Calculated properties

With DFT (PBE), we obtain for the (001) surface plane of orthorhombic dicalcium stannide (9.6 Å thin film) a work function Φ of 3.08 eV.
With PW91, we obtain for the (010) surface plane of AuCuSn8 (C222, no. 21) (17.4 Å thin film) a work function Φ of 3.89 eV.
With DFT (PBE), we obtain for the (010) surface plane of IrMoO5 (Amm2, no. 38) (3.9 Å thin film) a work function Φ of 5.68 eV.
With DFT (PBE), we obtain for the (001) surface plane of tungsten carbide (Cmcm, no. 63) (8.9 Å thin film) a work function Φ of 4.65 eV. Experimentally, WC (P-6m2) has a work function of 4.3 eV.
With DFT-LDA, we obtain for the (110) surface plane of Nb2CN (P4/mmm, no. 123) (8.8 Å thin film) a work function Φ of 3.78 eV.
Calculations on the (11-20) surface of AgIn (P-6m2) (11.1 Å film) with DFT (PBEsol) yield a work function Φ of 4.06 eV.
Calculations on a (110) film of WO2 (about 10 Å thick, with Se for the outermost O) with DFT (PBEsol) yield a work function Φ of 4.56 eV.
With BLYP, we obtain for the (110) surface plane of C1b MnPtSb (4.4 Å thin film) a work function Φ of 3.93 eV.